DFT results

Q: What does MS2 give for Cd1 Ge2 Na2 S6 (space group Cc)?
A: The enthalpy of formation is -0.8 eV atom⁻¹.

Task: estimate the r2SCAN meta-GGA result for LuSi (space group Cmcm).
Answer: enthalpy of formation -0.8 eV atom⁻¹

Task: estimate the MS2 result for N8 Si5 Sr2 (space group Pmn2₁).
Answer: enthalpy of formation -1.2 eV atom⁻¹

Q: What does B3LYP give for BGSe (space group Pc)?
A: The enthalpy of formation is -1.0 eV atom⁻¹.

Task: estimate the rVV10 result for tin selenohypodiphosphate (space group P2₁/c).
Answer: enthalpy of formation -0.2 eV atom⁻¹

Task: estimate the BEEF-vdW result for Mg2GeSe4 (space group Pnma).
Answer: enthalpy of formation -0.8 eV atom⁻¹

Q: What does r2SCAN meta-GGA give for BaCuTeF (space group P4/nmm)?
A: The enthalpy of formation is -2.1 eV atom⁻¹.

Task: estimate the revPBE result for chalcopyrite AgFeSe₂ (space group I4̄2d).
Answer: enthalpy of formation -0.2 eV atom⁻¹